DFT results

Q: What does PBEsol give for Si: the Si(001) surface with 2 Ge, 1 Si and 2 H added, structure 90f02a?
A: The net change in energy since the start is -1.79 eV.